{"compound": "clean Si(111)-2×2 with adatoms", "system": "band of the scissor of BH2 bonded to Si (one mode per cell) at the reacting site after the step BH3(g) → BH2* + H* (at an adatom and the nearest rest atom (bare Si and bare Si)), 1.5 nm² supercell", "method": "rev-vdW-DF2", "remark": "not checked against measurements; the product may have lower forms", "infrared intensity (per cell, field normal to the surface) [km/mol]": 5.3}
{"compound": "hydroxylated (101) face of α-cristobalite SiO2 with 4.9 OH nm⁻² present as single silanols", "system": "band of the O-H stretch of hydrogen-bonded OH bonded to Si (one mode per cell) at the reacting site after the step O-HfCl3* + N2H4 → O-HfCl2(NHNH2)* + HCl (earlier: HfCl4 binds at O-H and loses Cl as HCl), 1.6 nm² supercell", "method": "PBEsol", "remark": "not checked against measurements; the product may have lower forms; rough, from few k-points", "infrared intensity (per cell, summed over both in-plane directions) [km/mol]": 1900}